Computed values

Ba2Zn2SnGe (P-6m2, #187) / DFT (r2SCAN) / elastic shear modulus 29.0 GPa / modulus of elasticity in tension 70.7 GPa / Poisson's ratio 0.22 / density ρ 5.56 g/cc / bulk modulus (K) 41.6 GPa / universal elastic anisotropy (A_U) 0.11
MnCr2WO8 (Cmmm, #65) / r2SCAN+U / elastic shear modulus 117 GPa / modulus of elasticity in tension 299 GPa / Poisson's ratio 0.28 / density ρ 6.44 g/cc / bulk modulus (K) 227 GPa / universal elastic anisotropy (A_U) 2.0
TiNi15Ge4 (P4/mmm, #123) / DFT (r2SCAN) / bare plasma frequency ω_pl 1.68 eV / root-mean-square Fermi velocity 1.46 ×10⁵ m/s / bulk resistivity × electron mean free path 29.0 ×10⁻¹⁶ Ω m² / minimum plasma frequency 1.40 eV / highest plasma frequency ω_p in any direction 1.81 eV / resistivity × MFP along the best axis 26.2 ×10⁻¹⁶ Ω m²
TiVB4 (P6/mmm, #191) / DFT (r2SCAN) / bare plasma frequency ω_pl 5.64 eV / root-mean-square Fermi velocity 5.60 ×10⁵ m/s / bulk resistivity × electron mean free path 8.88 ×10⁻¹⁶ Ω m² / minimum plasma frequency 5.38 eV / highest plasma frequency ω_p in any direction 5.76 eV / resistivity × MFP along the best axis 8.37 ×10⁻¹⁶ Ω m²
V4AlSnC2 (P-6m2, #187) / DFT (r2SCAN) / ⟨V_Bader⟩(V) 9.9 Å3 / ⟨V_Bader⟩(Al) 17.6 Å3 / ⟨V_Bader⟩(Sn) 21.4 Å3 / ⟨V_Bader⟩(C) 10.9 Å3
KYb(C2O4)2·4H2O (C2/c, #15) / r2SCAN+rVV10 shifted to the HSE06 gap / optical absorption edge at 1 μm⁻¹ (direct transitions only) 4.82 eV / calculated absorption onset relative to the band gap 0.20 eV / optical absorption edge at 10 μm⁻¹ (direct transitions only) 5.36 eV / α at 589 nm (direct transitions only) 0.00 per μm / photovoltaic efficiency limit of a 0.5 μm film from direct optical transitions 0.0 %
Cs2TlAlF6 (Fm-3m, #225) / r2SCAN + spin-orbit coupling / spin-orbit-induced spin splitting in the valence band 0.00 meV / spin-splitting coefficient α_VB 0.00 eV Å / SOC-induced conduction-band spin splitting 0.00 meV / k-linear conduction-band spin-splitting coefficient 0.00 eV Å
Ca2Ag3Al2 (C2/m, #12) / DFT (r2SCAN) / volume-normalised absorption cross-section of a small spherical particle in water over 400–700 nm 29 μm²/μm³ / volume-normalised absorption cross-section of a small spherical particle in water over 700–1350 nm 4.7 μm²/μm³